Calculated properties

transition-state theory with Eckart tunneling on PW6B95-D3(BJ)//ωB97X-D3(BJ) gives the gas-phase conversion of MoO(NH2)2Cl2 to MoO(NH2)3Cl via protonolysis by NH3 with release of HCl (remark: the same calculation in ωB97M-V missed its lab check on rates; a lower saddle may exist) a log10 k at 100 °C (high-pressure limit, k in cm³ molecule⁻¹ s⁻¹) of -20.7, a log10 k at 200 °C (high-pressure limit, k in cm³ molecule⁻¹ s⁻¹) of -19.3, a log10 k at 300 °C (high-pressure limit, k in cm³ molecule⁻¹ s⁻¹) of -18.3 and a log10 k at 400 °C (high-pressure limit, k in cm³ molecule⁻¹ s⁻¹) of -17.7.

PBEsol on rescaled r2SCAN geometries gives the Ru-Cl pair (Ru on Mo's site and Cl on Mo's site) in Mo (Im-3m) (108-site supercell) (remark: not checked against measurements; only an order of magnitude, with no vibrational entropy) a log₁₀ K_pair at 100 °C (dilute-limit equilibrium ratio of pair concentration to the product of isolated-solute concentrations, all per host atom) of 5.3 and a log₁₀ K_pair at 400 °C (dilute-limit equilibrium ratio of pair concentration to the product of isolated-solute concentrations, all per host atom) of 3.4.

HSE06 predicts that a Si dangling bond (backed by two Si and one O) with added Cl near the interface of HfSiO4 on Si(001) (0.6 Å into the Si from interface 2, the lower (001) face of Si against HfSiO4) (remark: one site in one model) has a net spin magnetic moment in charge state 0 of 0.00 μB, a shortest bond length of the Cl atom, to Si, charge state 0 of 2.081 Å and an IAO charge of the Cl atom, charge state 0 of -0.28 e.

r²SCAN predicts that an O atom (bonded to 3 In at 2.12 to 2.21 Å) in amorphous-phase In2O3 (pristine structure from quench run 5) (remark: such values missed their lab check; a learned potential made the glass) has a ¹⁷O quadrupole coupling constant (C_Q) of -2.95 MHz and an asymmetry η_Q of the quadrupole coupling tensor of 0.86.

r2SCAN+rVV10//rev-vdW-DF2 gives the reaction Ti(CH3)Cl3* → TiCl3* + CH3* on Al-terminated γ-TiAl(110) precovered with 8.8 Cl per nm² (A = 1.37 nm²) (remark: the same calculation in rev-vdW-DF2 missed its lab check on clean surfaces' barriers; the layer has a lower arrangement that the search missed; the surface itself rearranges; counts from the reactant's rearranged layer; the top may be too high, as its layer is in a higher form than the reactant's; the search may have missed a lower arrangement of the layer; may include a further rebuilding of the surface; the layer is metastable; no saddle, and the path may rise further; the slab's lower magnetic state isn't used) an energy of the highest point on the proposed path relative to the gas-phase reactant of 1.22 eV.

binary-encounter-Bethe (BEB) theory on G0W0 levels//ωB97X-D3(BJ) predicts that gaseous OCH3 (name: methoxy radical) (remark: not checked against measurements) has a total electron-impact ionization cross section at 100 eV of 4.56 Å², a total electron-impact ionization cross section at 200 eV of 3.81 Å², a total electron-impact ionization cross section at 500 eV of 2.32 Å² and a total electron-impact ionization cross section at 1000 eV of 1.43 Å².

r²SCAN gives an O atom (bonded to 2 In and 1 Ga; 3.02 Å from the defect) at interstitial H (charge -1; as H on metal; nearest metals Ga at 1.7 Å, In at 2.1 Å, Zn at 3.5 Å, Ga at 3.6 Å and Ga at 3.8 Å) in In-Ga-Zn oxide (amorphous, 1:2:1 metal atomic ratio) (remark: such values missed their lab check; a learned potential made the glass; usually not the lowest form at this charge; includes a lasting rearrangement of the glass) a ¹⁷O quadrupole coupling constant (C_Q) of 5.03 MHz and an asymmetry η_Q of the quadrupole coupling tensor of 0.39.

ωB97M-V//ωB97X-D3(BJ) gives the gas-phase dissociation PtCpMe3⁺ → PtMe3⁺ + Cp (remark: not checked against measurements) an energy of dissociation at 0 K of 2.11 eV.

r²SCAN gives an O atom (bonded to 2 In and 1 Ga; 3.45 Å from the defect) at an O vacancy holding one H (charge -1; as H on metal; the missing O was bonded to 1 In and 2 Ga; nearest metals Ga at 2.0 Å, Ga at 2.2 Å, In at 2.3 Å, In at 2.8 Å and In at 3.5 Å) in amorphous In-Ga oxide (In:Ga = 1:1) (remark: not checked against measurements; a learned potential made the glass; metals trap two of the electrons, and in HSE06 such forms are almost never as stable as charge +1; includes a lasting rearrangement of the glass; without the cell's charged background, about 0.2 eV higher per unit of positive charge; with the core hole its sign may differ) an initial-state contribution to the O 1s binding energy shift from the average over O atoms in the defect-free film of -0.86 eV and an initial-state O 1s core-level binding energy shift relative to the same atom in the defect-free structure of -0.12 eV.

HSE06 predicts that polar orthorhombic (Pca21) Hf0.5Zr0.5O2 with Pr on 12.5% of the cation sites and compensating vacancies on 3.12% of the O sites (stress-free, one quasi-random Hf14Zr14Pr4O62 cell, single domain, axis 1 the long one and 3 along the polarization as counted from fluorite) (remark: not checked against measurements) has a piezoelectric tensor component e33 of -0.89 C/m², a piezoelectric tensor component e31 of -0.93 C/m², a piezoelectric tensor component e32 of -1.15 C/m², a piezoelectric tensor component e15 of -0.01 C/m² and a piezoelectric tensor component e24 of 0.60 C/m².

r2SCAN+rVV10 predicts that the band of the wag of NH2 bonded to Hf and Si (mixed with the Si-N stretch of NH2 bonded to Hf and Si; the 2nd highest in wavenumber of 3 such; one mode per cell) at the reacting site after the step N-HfCl3* + N2H4 → N-HfCl2(NHNH2)* + HCl (earlier: HfCl4 binds at N-H and loses Cl as HCl) on β-Si3N4(0001) surface terminated with 6.0 NH2 and 6.0 NH per nm² (simulation cell of 1.5 nm²) (remark: such values missed their lab check in r2SCAN+rVV10; the product may have lower forms) has a harmonic normal-mode frequency of 825 cm-1.

r2SCAN with HSE06 band edges predicts that interstitial Au in CaF2 (Fm-3m) (remark: a lower state may be missing; the guest may have taken a host atom's site; such peaks were too low in GaN) has a PL band maximum ħω_max for radiative capture of a VBM hole in charge state -1 of 3.54 eV.

harmonic transition-state theory on rev-vdW-DF2 predicts that dissociation of adsorbed AlBrI2 into AlBrI* and I* on Al-terminated ZrAl3(110) (D0₂₃ structure) (remark: this method missed its lab check on barriers; the saddle is mainly another motion than the bond's breaking) has a log10 k_f(200 °C) in s⁻¹ of 12.1, a log10 k_f(300 °C) in s⁻¹ of 12.1, a log10 k_f(400 °C) in s⁻¹ of 12.1, a log10 of the reverse rate coefficient in s⁻¹ per surface site at 300 °C, for unit coverages of the reacting species of 10.4 and a log10 of the reaction probability per gas-surface collision at 300 °C of 0.0.

HSE06 predicts that a sulfur atom occupying an oxygen lattice site in rutile stannic oxide (P42/mnm) (charge +1, spin 1/2, about C2v symmetry, nucleus: S with 3 Sn at 2.36 to 2.40 Å, part of the defect and with the most spin) (remark: this charge is never the stable one; the isotropic part lacks core polarization) has a smallest-magnitude principal component of A(³³S) of -47.2 MHz, an intermediate-magnitude principal value of the ³³S hyperfine tensor of -47.7 MHz and a largest-magnitude principal component of A(³³S) of 189 MHz.

optB88-vdW on rev-vdW-DF2 geometries gives an ordered monolayer of the sulfonic acid C4H10O3S (R-SO3H → RSO3* + H*, R = butyl, H* on a surface anion) on bare AlN(10-10) (2.59 molecules per nm², 2 per cell) (remark: this kind of calculation missed its lab check; such changes were mostly too negative) a ΔΦ (vacuum level shift, no band bending) of -0.37 eV.

HSE06 predicts that a fluorine interstitial defect in LiNbO3-type lithium tantalate (chemical potentials referenced to the elemental phases) (remark: a lower state may be missing; not checked against measurements) has an energy of defect formation with the Fermi level at the gap centre of -0.23 eV.